DFT results

crystal & space group & case & theory & remark & step-step repulsion coefficient A (in an energy per length of A/w² for terraces of width w) [meV Å] \\
\hline
Al & Fm-3m & step along [010] on the (100) surface, unreconstructed, one layer high & r2SCAN+rVV10 on rescaled PBEsol geometries & not checked against measurements; not converged with the slab's thickness or the k-mesh; not resolved from the numerical error & -289 \\